Calculated properties

PbSn3O8 (Cmmm), neutral Sn vacancy (site 1 of 2), 24-atom cell | PBE+D3 | calculated highest occupied to lowest unoccupied eigenvalue gap 0.000 eV
InGaN2 (P3m1), mercury-on-indium substitution, on 1 of 9 sublattice sites | DFT-PBE (remark: doubtful: the moment doesn't fit the electron count, so bands are partly filled on this k-mesh) | calculated highest occupied to lowest unoccupied eigenvalue gap 0.000 eV
Al3PAsSb (Cm), neutral aluminum-on-antimony antisite defect, 54-atom simulation cell | RPBE+D3 | calculated highest occupied to lowest unoccupied eigenvalue gap 0.102 eV
TiSi3O8 (Immm), phosphorus-on-oxygen substitution (site 2 of 3), on 1 of 24 sublattice sites | r2SCAN+rVV10 | calculated highest occupied to lowest unoccupied eigenvalue gap 0.660 eV
ZrSiC2 (P63mc), neutral carbon vacancy (4-fold site), 32-atom simulation cell | DFT-HSE06 (remark: doubtful: the moment doesn't fit the electron count, so bands are partly filled on this k-mesh) | calculated highest occupied to lowest unoccupied eigenvalue gap 0.000 eV | net spin magnetic moment per cell 1.5 μB | largest local spin magnetic moment μ_spin 0.193 μB
CuPt-ordered InGaAs2 (R3m), tin-on-arsenic substitution (next to 1 Ga and 3 In), on 1 of 14 sublattice sites | AM05 | calculated highest occupied to lowest unoccupied eigenvalue gap 0.000 eV
WMoO6 (P4mm), Ta substituting for W, 1 in 4 | HSE03 | calculated highest occupied to lowest unoccupied eigenvalue gap 0.000 eV | net spin magnetic moment per cell 0.997 μB | largest local spin magnetic moment μ_spin 0.101 μB
AlGa3N2P2 (Pm) | DFT-PBEsol | calculated highest occupied to lowest unoccupied eigenvalue gap 0.000 eV
Ge2BiSbTe5 (Cm), phosphorus-on-tellurium substitution (site 4 of 5), on 1 of 20 sublattice sites | DFT (LDA) | calculated highest occupied to lowest unoccupied eigenvalue gap 0.000 eV
In2AsSb (P-4m2), tin-on-arsenic substitution, on 1 of 8 sublattice sites | PBE+D3(BJ) | calculated highest occupied to lowest unoccupied eigenvalue gap 0.000 eV
SnPb2Si3Ge6 (P31m), neutral Pb-on-Si antisite (next to 3 Ge and 1 Pb), 36-atom cell | HSE03 (remark: doubtful) | calculated highest occupied to lowest unoccupied eigenvalue gap 0.143 eV
CuAu-I-type Ga2AsSb, neutral antimony vacancy, 32-atom simulation cell | DFT-r2SCAN | calculated highest occupied to lowest unoccupied eigenvalue gap 0.000 eV
diamond cubic silicon (Fd-3m), carbon substitutional, on 1 of 54 sublattice sites | GFN1-xTB (tight binding) | calculated highest occupied to lowest unoccupied eigenvalue gap 0.145 eV
stannite Cu2HgGeS4 | DFT-PBEsol | calculated highest occupied to lowest unoccupied eigenvalue gap 0.030 eV
Sn2GeSi9 (P31m), neutral Si vacancy (next to 1 Ge, 1 Si and 2 Sn), 36-atom cell | r2SCAN+rVV10 | calculated highest occupied to lowest unoccupied eigenvalue gap 0.000 eV
SnSi2Ge3 (I-4m2), with +1% equibiaxial strain applied parallel to (001) | DFT (LDA) | calculated highest occupied to lowest unoccupied eigenvalue gap 0.080 eV
InGa3N4 (P3m1), carbon-on-nitrogen substitution (site 3 of 4), doped with 25% carbon | DFT-HSE06 (remark: doubtful: the step to a band edge, which was taken from another method's bands, may not hold here) | calculated highest occupied to lowest unoccupied eigenvalue gap 0.000 eV
In2Al2SbAs3 (R3m), Pb substituting for Al (next to 1 As and 3 Sb), 1 in 8 | DFT-PBEsol | calculated highest occupied to lowest unoccupied eigenvalue gap 0.000 eV
Ru4Pb3Si (R3), neutral lead-on-silicon antisite defect, 32-atom simulation cell | DFT-HSE06 | calculated highest occupied to lowest unoccupied eigenvalue gap 0.111 eV
nevskite (BiSe) (P-3m1), Cl substituting for Se (site 1 of 3), 1 in 18 | r2SCAN+D3(BJ) | calculated highest occupied to lowest unoccupied eigenvalue gap 0.000 eV
SrS2 (I4/mcm), P substituting for S, 1 in 16 | DFT-HSE06 | calculated highest occupied to lowest unoccupied eigenvalue gap 0.633 eV | largest local spin magnetic moment μ_spin 0.275 μB
Ta4SeS, ultrathin sheet | DFT-PBE | calculated highest occupied to lowest unoccupied eigenvalue gap 0.000 eV
Al2GaNP2 (P3m1), mercury-on-gallium substitution, on 1 of 4 sublattice sites | DFT-PBEsol | calculated highest occupied to lowest unoccupied eigenvalue gap 0.000 eV
LiGe2N3 (Cmc21), carbon-on-nitrogen substitution (4-fold site), on 1 of 18 sublattice sites | HSE06@PBE | calculated highest occupied to lowest unoccupied eigenvalue gap 2.014 eV | net spin magnetic moment per cell 1 μB | largest local spin magnetic moment μ_spin 0.233 μB
HfTiS4 (P-3m1), neutral titanium-on-hafnium antisite defect, 24-atom simulation cell | PBE+D3(BJ) | calculated highest occupied to lowest unoccupied eigenvalue gap 0.076 eV
AsPN2F4 (Cm), carbon-on-nitrogen substitution (site 1 of 2), on 1 of 6 sublattice sites | HSE06@PBE | calculated highest occupied to lowest unoccupied eigenvalue gap 2.459 eV | net spin magnetic moment per cell 1 μB | largest local spin magnetic moment μ_spin 0.244 μB
SnGe (P3m1), gallium-on-tin substitution (site 3 of 4), on 1 of 16 sublattice sites | DFT (LDA) | calculated highest occupied to lowest unoccupied eigenvalue gap 0.000 eV
2H-tungsten disulphide (P63/mmc), bromine-on-sulfur substitution, +2.4% equibiaxial strain parallel to (0001), Br doping level 25% | PBE+D3(BJ) | calculated highest occupied to lowest unoccupied eigenvalue gap 0.000 eV
Cd2HgZnSe4 (P1), silver-on-mercury substitution, on 1 of 4 sublattice sites | DFT-PBE | calculated highest occupied to lowest unoccupied eigenvalue gap 0.000 eV
indium monotelluride (R3m), phosphorus-on-tellurium substitution (site 2 of 2), on 1 of 14 sublattice sites | PBE+D3(BJ) | calculated highest occupied to lowest unoccupied eigenvalue gap 0.000 eV
β-silicon nitride (P63/m), neutral nitrogen interstitial, 28-atom simulation cell | HSE06@PBE | calculated highest occupied to lowest unoccupied eigenvalue gap 2.227 eV | net spin magnetic moment per cell 1 μB | largest local spin magnetic moment μ_spin 0.162 μB
In5PAs4 (Cm), neutral In vacancy (site 4 of 5), 30-atom cell | HSEsol | calculated highest occupied to lowest unoccupied eigenvalue gap 0.000 eV